Simulation summary

NiAl [Pm-3m], randomly placed Ta atoms on Al sites, 6.1 per 100 lattice sites, or 12% of the Al sites, begun with parallel moments by GGA-PBEsol => shortest distance from Ta to the nearest Ta 2.77 Å, shortest distance from Ta to the nearest Al 2.84 Å, shortest distance from Ta to the nearest Ni 2.47 Å, shortest distance from Al to the nearest Al 2.78 Å, shortest distance from Al to the nearest Ni 2.40 Å, shortest distance from Ni to the nearest Ni 2.68 Å
the reaction CHCNH2* → CHCNH* + H* on Al/Cu-terminated η2-CuAl(001) (axes b < c < a) by r2SCAN+rVV10//rev-vdW-DF2 (remark: the same calculation in rev-vdW-DF2 missed its lab check) => activation barrier from the adsorbed reactant 1.43 eV, energy of the transition state relative to the gas-phase reactant -1.23 eV
reaction Al(C2H5)3Cl* + ZrCpCl2* → Zr(C2H5)CpCl2* + Al(C2H5)2Cl* on Al-terminated D023-ZrAl3(110) by harmonic transition-state theory on rev-vdW-DF2 (remark: this method missed its lab check on barriers; further bonds break past the saddle) => log10 of the forward rate constant in s⁻¹ (200 °C, per site at unit coverages) -3.0, log10 of the forward rate constant in s⁻¹ (300 °C, per site at unit coverages) -0.5, log10 of the forward rate constant in s⁻¹ (400 °C, per site at unit coverages) 1.3
oxygen interstitial (O_i) in amorphous In-Zn oxide with In:Zn = 5:1, where, in charge state 0, a peroxide bond joins an O with 2.13 and 2.21 Å bonds to In and an O with 2.14, 2.33 and 2.63 Å bonds to In by r²SCAN (remark: a learned potential made the glass; not checked against measurements, and a related check on crystals missed; the RPA puts such levels lower in energy; one site in one model; includes a lasting rearrangement of the glass) => transition level below conduction band (0/-2) 0.21 eV
bare GaAs(110), surface As atom (bonded to 3 Ga, and to C of the adsorbate; 0.4 Å below the adsorbate-free surface's top heavy atom) beside intact adsorbed hexafluoroacetylacetone (enol), coverage 0.74 per nm² by r2SCAN ΔSCF on r2SCAN+rVV10 geometries (remark: its lab check passed, but had no case like this) => core-level As 3d5/2 binding-energy shift (relative to the substrate's own line) 0.55 eV, initial-state part of the As 3d5/2 shift (relative to the substrate's own line) 0.29 eV, final-state (screening) part of the As 3d5/2 shift (relative to the substrate's own line) 0.26 eV
reaction Ti(HCl)(NH2)CpCl* → Ti(NH2)CpCl* + HCl* on N/Ti-terminated TiN(100) by rev-vdW-DF2 (remark: this method missed its lab check; close to its periodic image, so may depend on the cell's size; a reactant or product has no intact minimum) => activation barrier from the adsorbed reactant 0.12 eV
hydroxylated α-Al2O3(0001), with 15.3 bridging OH per nm², reaction O-H* + (O)2Ta(NtBu)(NEt2)* → (O)3Ta(NtBu)* + HNEt2 (later ligand exchange; following O-H* + Ta(NtBu)(NEt2)3 → O-Ta(NtBu)(NEt2)2* + HNEt2 and then O-H* + O-Ta(NtBu)(NEt2)2* → (O)2Ta(NtBu)(NEt2)* + HNEt2; the grafted Ta is bonded to two O and one OH of the surface), 1.37 nm² cell by HSE06-D3(BJ)//r2SCAN+rVV10 (remark: r2SCAN+rVV10 missed its lab check on barriers) => activation barrier 0.24 eV, reverse barrier (from the adsorbed products) 0.69 eV, overall barrier (largest rise from any state to a later one, desorption included) 0.99 eV
amorphous mixed oxide of indium, gallium and zinc in the atomic proportions 2:2:1, O atom (of a hydroxyl; neighbours Zn at 2.02 Å (which has 4 O), In at 2.12 Å (5 O); H at 0.978 Å; 0.98 Å from the defect) at interstitial H (charge +1; as a hydroxyl; nearest metals Zn at 2.4 Å, In at 2.4 Å, Zn at 2.6 Å, Ga at 2.7 Å and Zn at 2.9 Å), 1 eV line broadening, absolute energy scale set by the measured peak of ZnO by LAK with a full core hole on r2SCAN geometries (remark: such values missed their lab check; a learned potential made the glass) => onset of the O K-edge absorption (where the cross-section reaches 0.25 Mb) 533.16 eV, centroid of the O K-edge absorption (over 528 to 548 eV) 539.10 eV, peak energy of the O K-edge absorption (1st of 2 peaks) 537.2 eV, peak energy of the O K-edge absorption (2nd of 2 peaks) 545.2 eV
GaN(0001) with every top Ga atom capped, three in four by OH and one in four by H2O, reaction O-H* + WF6 → O-WF5* + HF (first ligand exchange), 1.05 nm² supercell by r2SCAN+rVV10 (remark: not checked against measurements; other bonds change too; the polar slab has an unscreened field) => adsorption energy before reaction (negative if bound) -1.71 eV, reaction energy (from the separated reactants to the separated products) -0.72 eV, reaction energy (from the separated reactants to the adsorbed products, before desorption) -1.30 eV, desorption energy of the gaseous product 0.57 eV
InGaZnO4 in the amorphous state, reaction In-O + H2 → In-H + H-O of one molecule with one In-O bond, indium–oxygen bond of 2.26 Å taken as representative, attacked indium with 6 O neighbours, leaving oxygen bonded to 2 Zn and 2 In at 90°, 99° and 132° to the bond, in the product by r2SCAN+rVV10 (remark: a learned potential made the glass; other bonds change too; reducing the cations instead may be far more favourable) => Bader charge of the attacked In 1.79 e, Bader charge of the leaving O -1.30 e, Bader charge of the molecule's attacking H -0.39 e, Bader charge of the transferred H 0.62 e
Al2O3 on cation-terminated In0.5Ga0.5As(001), O atom (bonded to 3 Al at 1.77 to 1.80 Å; 2.2 Å from the defect's centre; 2.7 Å into the amorphous Al2O3 from the interface) at an O vacancy (charge +2; 1.7 Å into the amorphous Al2O3 from the interface) in a stack by HSE06 ΔSCF (remark: atoms' shifts narrowly missed their lab check; one small model of the interface; the alloy is an ordered stand-in) => core-level O 1s binding-energy shift (relative to the same atom without the defect) 2.01 eV
clean (001) face of HfO2 in the monoclinic phase, surface Hf atom (bonded to 5 O, and to N of the adsorbate; 0.6 Å below the adsorbate-free surface's top heavy atom; one of 2 alike) beside reacted Ta(NMe2)5 (split into C8H24N4Ta (on Hf and O) and C2H6N (on Hf)), 0.95 nm⁻² coverage by r2SCAN ΔSCF on r2SCAN+rVV10 geometries (remark: its lab check passed, but had no case like this; the surface is metastable, as it has a lower form; includes a rearrangement of the slab; other products may be lower; less sure for a transition metal in a compound) => core-level Hf 4f7/2 binding-energy shift (relative to the substrate's own line) -0.50 eV, initial-state part of the Hf 4f7/2 shift (relative to the substrate's own line) -0.50 eV, final-state (screening) part of the Hf 4f7/2 shift (relative to the substrate's own line) 0.00 eV
gas-phase reaction ZrCl3(OiPr) → ZrCl3(OH) + propene by transition-state theory on r2SCAN-D4//PBE0-D3(BJ) (remark: not checked against measurements) => log10 of the high-pressure rate constant in s⁻¹ (400 °C) -2.6
(110)-oriented SrTiO3/SrZrO3 perovskite superlattice, 2/2 SL, zero-stress cell, space group 7 (Pc), pseudocubic frame, a ≤ b by GGA-PBEsol (remark: not checked against measurements; omits the quantum motion that keeps real SrTiO3 non-polar) => mean polar displacement of Ti along a 0.007 Å, mean polar displacement of Ti along b 0.007 Å, mean polar displacement of Ti along c 0.158 Å
amorphous mixed oxide of indium, gallium and zinc in the atomic proportions 2:3:1, Ga atom (bonded to 4 O; 2.75 Å from the defect) at an O vacancy with one H 5.5 Å away (charge +1; as H on metal; the missing O was bonded to 1 In and 2 Ga; the metals nearest to the vacant site are Ga at 1.8 Å, Ga at 2.1 Å, In at 2.3 Å, Ga at 2.8 Å and Ga at 3.3 Å) by LAK on r2SCAN geometries (remark: such values missed their lab check; a learned potential made the glass; the sign means little, as η is near 1) => quadrupole coupling C_Q of ⁷¹Ga -17.0 MHz
partially F-terminated AlN(0001) (three F to every four top Al atoms), surface Al atom (bonded to 3 N and F; 1.8 Å below the adsorbate-free surface's top heavy atom) beside intact adsorbed InMe3, 1.00 nm⁻² coverage by r2SCAN ΔSCF on r2SCAN+rVV10 geometries (remark: its lab check passed, but had no case like this; the slab has an unscreened polarization field; partly dissociated, with a bond stretched by over 18%; the slab's own field lowers the top's lines by roughly 0.55 eV against the substrate's; its calibration, in a metal, may not carry over; at best metastable, as a reacted form is lower; a bond of the surface opens) => core-level Al 2p3/2 binding energy (from the vacuum level of the adsorbate-free surface, calibrated to one measured line) 80.92 eV
β-Si3N4(0001) with 6.0 Si-H and 6.0 NH per nm², etch step (*N)2(*NH)SiH + HF(g) + HF(g) → (*N)(*NH)SiHF + *NH + HF(g) (HF breaking the Si-N back bond (to *N), with a second HF as the proton's relay), 1.50 nm² cell by rev-vdW-DF2//r2SCAN+rVV10 (remark: r2SCAN+rVV10 missed its lab check on barriers; a better way to the gas may need less) => overall barrier (largest rise from any state to a later one, desorption included) 1.06 eV
C on O's site with added H near the interface of amorphous Al2O3 on amorphous InGaZnO4, 3.5 Å into the amorphous InGaZnO4 from interface 2 by HSE (remark: one site in one model; the passivant doesn't stay bonded at the defect) => net spin moment (charge state +7) 0.00 μB
α-cristobalite SiO2(101) surface with 4.9 NH2/nm², band of the Si-N stretch of NH2 bonded to Hf and Si (2 modes per cell) at the reacting site after the step N-H* + HfCl4 → N-HfCl3* + HCl, 1.6 nm² surface cell by rev-vdW-DF2 (remark: one of several forms of this termination; the product may have lower forms) => mean length of the stretching bonds 1.752 Å
amorphous indium-gallium oxide (2:1 In:Ga), O atom (bonded to 1 In and 2 Ga; to 2 In and 2 Ga without the defect; 3.47 Å from the defect) at interstitial H (charge -1; as a hydroxyl; nearest metals In at 2.4 Å, In at 2.5 Å, In at 2.5 Å, In at 2.9 Å and Ga at 3.2 Å) by LAK on r2SCAN geometries (remark: such values missed their lab check; a learned potential made the glass; it may ionize in a larger cell; metals trap two of the electrons, and in HSE06 such forms are almost never as stable as charge +1; includes a lasting rearrangement of the glass) => quadrupole coupling C_Q of ¹⁷O -4.07 MHz
gaseous HfCl3(NiPr2), name: trichloro(diisopropylamido)hafnium by G0W0@ωB97X-D3(BJ)//ωB97X-D3(BJ) (remark: not checked against measurements) => binding energy of occupied level 13 (counted from the highest, with levels of like energy grouped) 14.6 eV, binding energy of occupied level 14 (counted from the highest, with levels of like energy grouped) 14.9 eV, binding energy of occupied level 15 (counted from the highest, with levels of like energy grouped) 15.3 eV, binding energy of occupied level 16 (counted from the highest, with levels of like energy grouped) 16.1 eV, binding energy of occupied level 17 (counted from the highest, with levels of like energy grouped) 17.0 eV, binding energy of occupied level 18 (counted from the highest, with levels of like energy grouped) 18.6 eV
rutile SnO2, H–Ga defect pair (H_i–Ga_Sn), charge +1, spin 1/2, about C1 symmetry, nucleus: Sn with 6 O at 2.00 to 2.18 Å, 2.18 Å from the atom with the most spin by DD-PBE0 on HSE06 geometries (remark: the isotropic part lacks core polarization) => isotropic ¹¹⁹Sn hyperfine coupling a 113 MHz, axial ¹¹⁹Sn hyperfine coupling b (A∥ = a + 2b) 4.77 MHz
amorphous Si2N2O terminated with 1.7 NH2, 3.4 OH and 3.4 NH groups per nm², etch step (*NH)2(*O)SiF + HF(g) + HF(g) → (*NH)2SiF2 + *OH + HF(g) (HF breaking the Si-O back bond, with a second HF as the proton's relay), starting coordination of the Si site: 1 F at 1.59 Å + 1 O at 1.64 Å + 2 N at 1.69, 1.71 Å, scissile bond 1.64 Å, A_cell = 1.18 nm² by r2SCAN+rVV10 (remark: one patch of a glass that a learned potential made; one site of one small amorphous model; the surface is metastable, as it has a lower form) => highest occupied level of the slab (before the step, relative to vacuum) -5.53 eV, lowest unoccupied level of the slab (before the step, relative to vacuum) -1.09 eV
diamond-cubic Ge [Fd-3m], As on Ge's site next to Si on Ge's site, at the measured lattice, charge +1, C3v symmetry, local vibrational mode: the 2nd highest of 2, mainly a stretch of As-Si by r²SCAN => harmonic wavenumber 352 cm-1, harmonic wavenumber (64-site cell, one k-point) 349 cm-1, harmonic wavenumber (³⁰Si in place of ²⁸Si at the defect's Si) 343 cm-1
gaseous SnCl3(OMe), name: trichloro(methoxo)tin by G0W0@ωB97X-D3(BJ)//ωB97X-D3(BJ) (remark: not checked against measurements) => binding energy of occupied level 8 (counted from the highest, with levels of like energy grouped) 16.0 eV, binding energy of occupied level 9 (counted from the highest, with levels of like energy grouped) 16.1 eV, binding energy of occupied level 10 (counted from the highest, with levels of like energy grouped) 17.8 eV, binding energy of occupied level 11 (counted from the highest, with levels of like energy grouped) 22.7 eV, binding energy of occupied level 12 (counted from the highest, with levels of like energy grouped) 25.3 eV, binding energy of occupied level 13 (counted from the highest, with levels of like energy grouped) 26.0 eV
Ga2O3 in the amorphous state, Ga atom (bonded to 5 O at 1.85 to 2.04 Å), defect-free quenched configuration #6 by HSE06 on r2SCAN geometries (remark: such values missed their lab check; a learned potential made the glass; the sign means little, as η is near 1) => quadrupole coupling C_Q of ⁷¹Ga -32.4 MHz
Al(111) (clean surface), N atom (bonded to 2 C and Ti; one of 2 alike) of intact adsorbed Ti(NMe2)4, 0.91 nm⁻² coverage by PBEsol ΔSCF on r2SCAN+rVV10 geometries (remark: its lab check passed, but had no case like this; partly dissociated, with a bond stretched by over 18%; the hole is probably overscreened in this small cell) => core-level N 1s binding energy (from the Fermi level, calibrated to one measured line) 398.53 eV
InP, substitutional Ta impurity at the In site (Ta_In), ground-state structure at each charge state q by HSE => relaxation volume (charge +1, Fermi level at the valence band top) -3.0 Å³, relaxation volume (charge +1, Fermi level at the conduction band bottom) 11.2 Å³, slope of the formation energy with tensile biaxial strain in the (001) plane (charge +1, Fermi level at the valence band top, minimum over orientations) 5 meV/%, slope of the formation energy with tensile biaxial strain in the (001) plane (charge +1, Fermi level at the valence band top, maximum over orientations) 27 meV/%, slope of the formation energy with tensile strain under uniaxial stress along [110] (charge +1, Fermi level at the valence band top, minimum over orientations) 2 meV/%, slope of the formation energy with tensile strain under uniaxial stress along [110] (charge +1, Fermi level at the valence band top, maximum over orientations) 13 meV/%
Zn2SnO4 [P4122, tetragonal], Cu interstitial (Cu_i) by DD-RSH-CAM (remark: a lower state may be missing; this method missed its lab check on levels) => zero phonon line (hole capture at charge +1) 3.98 eV, relaxation energy (hole capture at charge +1) 1.75 eV, mean phonon energy (hole capture at charge +1) 44 meV, classical barrier to nonradiative capture (hole capture at charge +1) 0.71 eV, emission peak if radiative (hole capture at charge +1) 2.23 eV, emission width at 300 K (hole capture at charge +1) 0.78 eV
zircon (ZrSiO4), O vacancy defect (Vac_O), total magnetic moment 0 μB for q = +2 and 1 μB for q = +1 by r²SCAN (remark: one charge is never the lowest (negative U); one vibration describes it poorly; such values missed their lab check) => Huang Rhys factor (charge +2, from the geometry of charge +1) 33, effective phonon energy (charge +2, along the +2/+1 configuration coordinate) 72 meV, Huang Rhys factor (charge +1, from the geometry of charge +2) 35, effective phonon energy (charge +1, along the +2/+1 configuration coordinate) 45 meV
thermal ALD of MoSi2 on Mo/Si-terminated tetragonal MoSi2(110) from MoBr4, then SiHCl3, then H2, doses: 10 Pa for 2 s then 100 Pa for 10 s then 100 Pa for 10 s, with 5 s purges by a mean-field microkinetic model on rev-vdW-DF2 (worse than guessing on published processes) (remark: this model missed its lab check; growth from the precursor alone may be false; some by-products' volatility is assumed; no growth of MoSi2; that may be false, as this functional puts deposition too far uphill) => net Mo growth per cycle (100 °C) 0.00 atoms/nm², net Si growth per cycle (100 °C) 0.0074 atoms/nm²
rutile TiO2 [P42/mnm, tetragonal], substitutional Ni impurity at the Ti site (Ni_Ti), charge +2, spin 1, about Cs symmetry, nucleus: O with 3 Ti at 1.88 to 2.13 Å, 2.74 Å from the atom with the most spin by PBEsol on HSE06 geometries (remark: a lower, rearranged state exists; the ground state is unsure; not a gapped ground state in this method) => isotropic ¹⁷O hyperfine coupling a -4.15 MHz, axial ¹⁷O hyperfine coupling b (A∥ = a + 2b) 2.94 MHz, quadrupole coupling eQVzz/h of ¹⁷O -1.54 MHz, net spin on the atom (in its Voronoi cell) 0.070 electrons